Computed values

(001)-oriented V₁₁Mo surface in Immm, 6.3 Å thick layer by SevenNet-l3i5 (machine-learned potential) => surface formation energy 2.57 J m-2
scheelite LiYF₄ by PBEsol => a 5.157 angstrom, unit-cell edge length c 10.66 angstrom, theoretical density 4.025 g/cm³, average nearest-neighbour interatomic distance 1.951 angstrom, mean nearest-neighbour (NN) distance of yttrium for a coordination number of 8 2.262 angstrom [experimental value: a = 5.168, c = 10.736 Å (scheelite, single crystal), density 3.99 g/cm³ (scheelite)]
Hf₄TiC₂N₃ in Immm, Cl-for-C substitution (ClC), sublattice concentration 1/6 by r2SCAN => density of states within about 0.4 eV of the Fermi energy 0.326 states/eV per atom
La₂Ni₄GeP₃ in Cmm2, Sb-for-P substitution (SbP) (site 3 of 3), sublattice concentration 1/9 by AM05 => density of states within about 0.4 eV of the Fermi energy 0.497 states/eV per atom
6H-BaFeO₃ in P6₃/mmc, Y-for-Ba substitution (YBa) (site 2 of 2), sublattice concentration 1/6 by vdW-DF-C09 (remark: doubtful: it includes the strain energy of another functional's geometry) => energy of substitution -0.68 eV
Y5CuGa4 in P4/mmm, (110) surface, 7.4 Å film by r2SCAN => work function 3.58 eV
Mg3ZrPd4 in P4/mmm, neutral Mg vacancy (14-fold site), 32-atom cell by LDA => density of states within about 0.4 eV of the Fermi energy 0.509 states/eV per atom
MgRh₂PdB in P4/mmm, neutral B monovacancy (VB), 30 atoms per supercell, pure elements as reference by MACE-MPA-0 (machine-learned potential) => formation enthalpy 1.15 eV
NdBiSbO₄I in I4/mmm by r2SCAN => total magnetic moment per atom 0.38 μB/atom
Hf₂Ni₂Au in P4/mbm by PBEsol => volume 15.5 Å^3/atom
(110)-oriented Heusler GdCu₂In surface, 9.3 Å thick layer by HSE06 => calculated VBM–CBM gap 0.00 eV
Co3Pt4Cu in P4/mmm, (110) surface, 9.5 Å film by MACE-MPA-0 (machine-learned potential) => surface formation energy 1.99 J m-2
KGeF₃ in P2₁/m, neutral K interstitial (Kᵢ), 30 atoms per supercell, pure elements as reference by PBEsol => formation enthalpy 0.45 eV
(100)-oriented ordered Ta₀.₈₇₅Nb₀.₁₂₅ surface in I4/mmm, 11.6 Å thick layer by LDA => density of states within about 0.2 eV of the Fermi energy 1.390 states/eV per atom
ScPdNi₂ in P4/mmm by PBEsol => density of states within about 0.4 eV of the Fermi energy 0.934 states/eV per atom, spin polarization ratio near the Fermi energy -23.01 %, largest atomic spin magnetic moment 0.233 Bohr magnetons
ZrSnS₄ in P2₁/m, 2D sheet, 1L by r2SCAN+rVV10 => VBM depth below vacuum 6.95 eV
La4BiAs2 in P21/m, neutral Ne interstitial, 28-atom cell by r2SCAN => maximum host-atom displacement 0.246 angstrom
(110)-oriented ordered Cs₀.₂Rb₀.₈Br surface in I4/mmm, 6.9 Å thick layer by vdW-DF-C09 (remark: doubtful: it includes the strain energy of another functional's geometry) => surface formation energy 0.19 J m-2
B2 CoFe in Pm3̄m, Be-for-Co substitution (BeCo), sublattice concentration 1/16 by r2SCAN => a 2.829 angstrom, avg. dopant–NN distance (8 neighbors) 2.443 angstrom, relative change in volume per atom -0.563 %
Y₂Rh₅P₂ in P4/mmm, neutral P monovacancy (VP), supercell of 36 atoms by r2SCAN => mean outward relaxation of the nearest neighbours around the defect -0.072 angstrom, maximum host-atom displacement 0.127 angstrom
Ag₃CuAl₂ in P3m1 by r2SCAN+SOC => density of states within about 0.4 eV of the Fermi energy 0.279 states/eV per atom
TiVPt₆ in P4/mmm, Ni-for-Pt substitution (Ni_Pt) (next to 8 Pt and 4 V), sublattice concentration 1/24 by r2SCAN+rVV10 => density of states within about 0.4 eV of the Fermi energy 0.659 states/eV per atom, spin polarization ratio near the Fermi energy 50.08 %, total magnetic moment per cell 5.733 Bohr magnetons, largest atomic spin magnetic moment 1.772 Bohr magnetons
(100)-oriented BaIrPtGa₂ surface in P4/nmm, 10.9 Å thick layer by optB88-vdW (remark: doubtful: it includes the strain energy of another functional's geometry) => surface formation energy 1.18 J m-2
(010)-oriented Mg₂La₃In₄ surface in C2/m, 5.0 Å thick layer by SG4 => work function 3.42 eV
MgCuPI in Pmm2 by r2SCAN+D3(BJ) => density of states within about 0.4 eV of the Fermi energy 0.459 states/eV per atom
ordered Cd₀.₅Zn₀.₅SiAs₂ in I4̄, Ag-for-Cd substitution (AgCd), sublattice concentration 1/5 by PBEsol => energy of substitution 0.98 eV
Ba4LaRu3O12 in R-3m, Fe substituting for Ru (site 1 of 2), 1 in 6 by r2SCAN+rVV10 (remark: not the ground state; doubtful: the run may have ended in a false, metastable or unconverged electronic or spin state) => density of states within about 0.4 eV of the Fermi energy 0.251 states/eV per atom, spin polarization ratio near the Fermi energy -91.77 %, total magnetic moment per cell 12 Bohr magnetons, largest atomic spin magnetic moment 1.628 Bohr magnetons
Al7P3As4 in R3m, neutral As-on-Al antisite (site 1 of 7), 42-atom cell by PBEsol => calculated largest eigenvalue gap in the neighborhood of the Fermi level 0.377 eV, calculated energy gap between occupied and unoccupied states 0.188 eV
(010)-oriented MoAs₂ surface in C2/m, 4.9 Å thick layer by GAM => density of states within about 0.2 eV of the Fermi energy 0.670 states/eV per atom
(100)-oriented CeNi₂Si₂ surface in I4/mmm, 4.0 Å thick layer by PBEsol => surface formation energy 1.85 J m-2
Li₂PbGeCl₆ in R3 by r2SCANh => calculated VBM–CBM gap 4.51 eV
SrPtSn₃ in Fmm2 by LDA => calculated VBM–CBM gap 0.00 eV